Simulation summary

[SG4] PdCu5Zn6 (space group Cmmm): density of states within about 0.4 eV of the Fermi energy = 0.279 states/eV per atom
[HSE] Sr₄Ga₃Ge (space group No. 25): density of states within about 0.4 eV of the Fermi energy = 0.505 states/eV per atom